crystal  system  method  remark  result
aqueous species Ce(H3SiO4)2(H2O)6²⁺  dodecahedral, singlet, ligand bound by 2 O, protonated at O ×6; ligand, in any protonation state: silicate  B3LYP-D4/C-PCM with no outer waters  -  distance from the most positive H to its bonded O atom 0.971 Å; zero-point energy (ZPE) 630.8 kJ/mol; cerium coordination number (CN) 8
[Mo(C6H4O2)(H2O)4]⁺ dissolved in water  octahedral, quartet, ligand bound by 2 phenolic O; ligand, in any protonation state: catecholate  B3LYP-D4/C-PCM with no outer waters  a structure keeps a stray imaginary mode  distance from the most positive H to its bonded O atom 0.973 Å; zero-point energy (ZPE) 487.5 kJ/mol; molybdenum coordination number (CN) 6
aqueous [Ba(C2H4NO2)(OH)(H2O)6]  distorted dodecahedral, singlet, ligand bound by 1 carboxyl O; ligand, in any protonation state: glycinate  B3LYP-D4/C-PCM with no outer waters  -  distance from the most positive H to its bonded O atom 0.970 Å; zero-point energy (ZPE) 581.9 kJ/mol; barium coordination number (CN) 8
[Mo(SO4)(H2O)5]⁺ dissolved in water  octahedral, quartet, ligand bound by 1 sulfuryl O; ligand, in any protonation state: sulfate  B3LYP-D4/C-PCM with no outer waters  -  distance from the most positive H to its bonded O atom 0.974 Å; zero-point energy (ZPE) 374.1 kJ/mol; molybdenum coordination number (CN) 6